ScBiO3 (space group Cc, monoclinic), biaxial ε∥ = -1.5%, (001) plane; r2SCAN; strain energy Es 3.275 meV/atom; average in-plane stress (tensile positive) -2.592 GPa
Ba4PBiO (space group I4mm, tetragonal), shear strain of +2.25% between the [100] and [001] directions; PBEsol; strain energy Es 0.788 meV/atom; τ 0.332 GPa
BC8 Si, biaxial ε∥ = -0.5%, (111) plane; modified Tersoff (force field); strain energy Es 0.290 meV/atom; average in-plane stress (tensile positive) -0.566 GPa
BaCaZnTe3 (space group Cmcm, orthorhombic), shear strain of +2.25% between the [001] and [100] directions; PBEsol; strain energy Es 1.029 meV/atom; τ 0.460 GPa
Cd2Hg3Te5 (space group R3m, rhombohedral), (0001)-plane biaxial strain: -3%, cell clamped out of plane; Stillinger-Weber (force field); strain energy Es 19.48 meV/atom; average in-plane stress (tensile positive) -3.253 GPa
MgCd2Be2Te5 (space group I-4m2), +3.38% shear strain between [001] and [110]; r2SCAN; strain energy Es 2.430 meV/atom; τ 0.781 GPa
AgGaGeSe4 (space group I-4, tetragonal), -1.2% strain applied along the [100] axis; r2SCAN; strain energy Es 0.373 meV/atom; σ (uniaxial, tension positive) -0.390 GPa
RbCsMgBrCl3 (space group I4mm), +3% biaxial strain in the (001) plane; PET-OMAD-S (machine-learned potential); strain energy Es 7.042 meV/atom; average in-plane stress (tensile positive) 1.145 GPa
KNa2BiBr6 (space group R3, rhombohedral), biaxial ε∥ = -0.8%, (0001) plane; r2SCAN; strain energy Es 0.333 meV/atom; average in-plane stress (tensile positive) -0.199 GPa
GaAl3P2Bi2 (space group R3m, rhombohedral), biaxial ε∥ = -1.5%, (0001) plane; HSE03; strain energy Es 4.901 meV/atom; average in-plane stress (tensile positive) -2.018 GPa
Rb2SrCd2S4 (space group C2/m), +2% biaxial strain in the (001) plane, other dimensions held; r²SCAN+D3(BJ); strain energy Es 5.244 meV/atom; average in-plane stress (tensile positive) 1.421 GPa
BiSbV2O8 (space group P2), +4.5% biaxial strain in the (100) plane, other dimensions held; LDA; strain energy Es 16.83 meV/atom; average in-plane stress (tensile positive) 3.703 GPa